First-principles data

PET-MAD-S 1.6 (machine-learned potential) predicts that Ga7N5As2 (space group R3m) has a formation energy of -0.36 eV/atom. vdW-DF-C09 predicts that tetragonal LiTaN2 (space group I-42d, No. 122) has a formation energy of -1.30 eV/atom. DFT (PBEsol) gives orthorhombic Tl3FBr2 (space group Immm, No. 71) a formation energy of -1.09 eV/atom. DFT (PBEsol) gives tetragonal HfPtZnCu (space group I-4m2, No. 119) a formation energy of -0.49 eV/atom. PET-OMAD-S (machine-learned potential) gives D019 Ti3In (space group P63/mmc) a formation energy of -0.17 eV/atom. SCAN predicts that tetragonal BaMg6Al2 (space group P4/mmm, No. 123) has a formation energy of -0.09 eV/atom. DFT (PBEsol) predicts that BeCuGaS3 (space group Cm) has a formation energy of -0.76 eV/atom. r2SCAN meta-GGA predicts that tetragonal NbZnIn2 (space group P4/mmm, No. 123) has a formation energy of 0.03 eV/atom. r2SCAN meta-GGA gives HfPtSi (space group P63mc) a formation energy of -1.07 eV/atom. r2SCAN+rVV10 gives tetragonal Ca2PdN2 (space group I4/mmm, No. 139) a formation energy of -0.71 eV/atom. r2SCAN meta-GGA gives tetragonal CaLa2GeN (space group P4/mmm, No. 123) a formation energy of -1.05 eV/atom. SOGGA gives Ba2CuAgC (space group P4/mmm) a formation energy of 0.19 eV/atom. PET-OMAD-S (machine-learned potential) gives TiAlC2 (space group P4/mmm) a formation energy of -0.12 eV/atom. optB88-vdW predicts that rhombohedral InAl4N5 (space group R3m, No. 160) (remark: doubtful: it includes the strain energy of another functional's geometry) has a formation energy of -1.26 eV/atom. SevenNet-0 (machine-learned potential) gives tetragonal Y3AgAuIn (space group I4/mmm, No. 139) a formation energy of -0.59 eV/atom. HSE06 hybrid DFT predicts that tetragonal Al4AuCu (space group I422, No. 97) has a formation energy of -0.19 eV/atom. MACE-MPA-0 (machine-learned potential) gives monoclinic Ti2Si2O7 (space group C2/m, No. 12) a formation energy of -2.92 eV/atom. HSE06+D3(BJ) gives monoclinic ZrVS4 (space group P2/m, No. 10) a formation energy of -1.44 eV/atom. MACE-MPA-0 (machine-learned potential) gives tetragonal Zn2GeTe4 (space group I-42m, No. 121) a formation energy of -0.28 eV/atom. SG4 gives monoclinic AgSbS (space group C2/m, No. 12) (remark: doubtful: it relaxed to a cell whose proportions differ from the given one's by over 8%) a formation energy of 0.02 eV/atom. HSE06 hybrid DFT gives tetragonal YGe2 (space group I4/mmm, No. 139) a formation energy of -0.43 eV/atom. HSE06 hybrid DFT predicts that hexagonal Mo2Nb3N5 (space group P-6m2, No. 187) (remark: doubtful: it includes the strain energy of another functional's geometry) has a formation energy of -0.85 eV/atom. MACE-MPA-0 (machine-learned potential) gives rhombohedral Sc2InTe (space group R3m, No. 160) a formation energy of -0.65 eV/atom. DFT (PBEsol) gives tetragonal LaScPd2 (space group P4/mmm, No. 123) a formation energy of -0.77 eV/atom. HSE06 hybrid DFT predicts that cubic MgAuCuGa (space group F-43m, No. 216) has a formation energy of -0.30 eV/atom. DFT (PBEsol) predicts that tetragonal Mn3MoRu2 (space group P4/mmm, No. 123) (remark: doubtful) has a formation energy of 0.14 eV/atom. BLYP predicts that orthorhombic RbNbSe3 (space group Cmc21, No. 36) (remark: doubtful: it includes the strain energy of another functional's geometry) has a formation energy of -1.05 eV/atom. r2SCAN meta-GGA gives tetragonal NaLaYAg (space group P4mm, No. 99) a formation energy of -0.01 eV/atom. SevenNet-l3i5 (machine-learned potential) predicts that rhombohedral Yb2BiTe (space group R-3m, No. 166) has a formation energy of -1.13 eV/atom. DFT (PBEsol) predicts that rhombohedral Nb2AlC (space group R3m, No. 160) has a formation energy of -0.58 eV/atom. SCAN+rVV10 gives cubic YPdCu2 (space group Fm-3m, No. 225) a formation energy of -0.33 eV/atom. HSE06 hybrid DFT gives monoclinic CuInZrSe3 (space group P21/m, No. 11) a formation energy of -0.97 eV/atom.